r²SCAN+U predicts that Co3O5B ludwigite has a formation energy per atom of -1.66 eV per atom. r²SCAN+U predicts that Fe7K5O13 [F23] has a calculated density of 2.89 g/cm3 and an E_hull (compound itself excluded from the hull) of 96 meV atom⁻¹. r²SCAN predicts that PbCo4FeY12 [Immm] has a magnetic moment per atom of 0.00 μ_B/atom. r²SCAN gives ZnFe [P4/mmm] a largest site-resolved magnetic moment of 2.73 Bohr magnetons, a net magnetization of 1.18 T, an absolute spin polarisation at the Fermi level of 39 % and a ferromagnetic stabilization energy relative to the lowest competing magnetic order of 49 meV per magnetic atom. r²SCAN gives Al15NiCo19 [I4] a bulk modulus B of 175 GPa. r²SCAN+rVV10 predicts that ReSeS [P-1] has a formation energy per atom of -0.55 eV per atom. r²SCAN gives TaW2N5 [Pca21] a calculated smallest direct gap of 0.21 eV. r²SCAN+U gives Ni5SnO10B2 [P21/c] a formation energy per atom of -1.75 eV per atom.